First-principles data

ordered Mg0.5Zn0.5O in I-42d, (110) slab by r2SCAN -> surface energy 1.34 J/m2